DFT results

When the (11-20) surface of Hf2ZnN in R-3m (4.8 Å film) is calculated with HSE06 hybrid DFT, the calculated E_gap is 0.00 eV.

When a slab model of the (010) surface of ordered Mg0.2Cd0.8Se (parent-cubic {110} orientation, thickness of about 9 Å, with replacement of the outermost selenium by sulfur) is calculated with GAM, the calculated E_gap is 1.81 eV.

We ran DFT-LDA on a 2D sheet of PtSnO4 in #12 (thickness of 2 layers) and found that its calculated E_gap is 2.06 eV.

We ran r2SCAN+rVV10 on MoCoGa in F-43m (remark: doubtful: the gap is so narrow that the bands may be crossed or inverted) and found that its calculated E_gap is 0.07 eV.

We ran HSE06 hybrid DFT on Cu5AgNi2 in #25 and found that its calculated E_gap is 0.00 eV.

We ran BEEF-vdW on ordered Hf0.5Ti1.5Mn in #123 and found that its calculated E_gap is 0.00 eV.

When a 2D sheet of gallium(III) chloride is calculated with BLYP+D3, the calculated E_gap is 3.24 eV.

We ran r2SCAN meta-GGA on Ti2V2Si3 in C2/m and found that its calculated E_gap is 0.00 eV.

We ran GGA-PBEsol on a (110)-oriented surface of Co5Mn in #123 (3.4 Å thick) and found that its calculated E_gap is 0.00 eV.

We ran TASK on a (100)-oriented surface of ordered LaSe0.8S0.2 in #139 (6.3 Å thick) and found that its calculated E_gap is 0.00 eV.

We ran HSEsol on a (110)-oriented surface of ZnRhIrSi in #216 (10.4 Å thick) and found that its calculated E_gap is 0.00 eV.

When a (001)-oriented surface of Pt4La3Ge2 in #12 (16.5 Å thick) is calculated with BEEF-vdW, the calculated E_gap is 0.00 eV.